tantalum niobium phosphide (TaNb2P3) in Cm, no. 8, 50% unlike-species pairs, Cm ordering; PBE; theoretical band gap Eg 0.00 eV
titanium molybdenum nitride (Ti4MoN5) in R-3m, no. 166, +3% uniaxial deformation along [0001], cell otherwise fixed; PBEsol; theoretical band gap Eg 0.00 eV
GeBi2Te4, nanosheet, +1% in-plane uniaxial strain perpendicular to the shortest lattice vector, other dimensions fixed; HSE06@PBE; theoretical band gap Eg 0.67 eV
LaH2F in P6/mmm, no. 191, uniaxial [11-20] strain of +1.6%; LDA; theoretical band gap Eg 1.60 eV